crystal  space group  case  method  remark  electron effective mass [electron masses]  measured
ordered Ga₀.₂Al₀.₈P₀.₈As₀.₂  I4̄  -  TASK  doubtful  0.32  -
C₂₀Cl₁₄N₄  P1̄  at p = 3 GPa  HSE06+D3(BJ)  -  1.67  -
SiO2  P212121  +1% biaxial strain in the (010) plane  DFT (PBEsol)  -  0.55  SiO2 (amorphous): electron mass 0.5 m_e (film, tunnelling effective mass, thermally grown thin oxide, Fowler-Nordheim tunnelling)
Cs₂N₃I  P4/mbm  lattice fixed to that of Cs₂N₃Br  DFT (r2SCAN)  -  0.60  -
SrZrSbAsO₈  Cm  -  WC  doubtful  0.60  -
C₂H₆Mg  P2₁/c  -  SCAN+rVV10  -  0.44  -
K₂PdH₃Cl  Amm2  -  SCAN  doubtful  0.77  -
titanium palladium oxide (TiPd₂O₆)  P3̄1m  -  DFT (PBEsol)  -  0.65  -